Simulation summary

## amorphous 48.3Al₂O₃–18.3Sc₂O₃–33.3SiO₂ (mol%)
r2SCAN+rVV10 results
remark: a learned potential made the glass
specific heat capacity in the harmonic approximation at 500 K: 0.950 kJ/(kg K)
specific heat capacity in the harmonic approximation at 600 K: 1.00 kJ/(kg K)

## amorphous Ge₄₀Sb₁₄Te₄₆
r2SCAN+rVV10 results
remark: a learned potential made the glass
mass density ρm: 5.60 g/cm³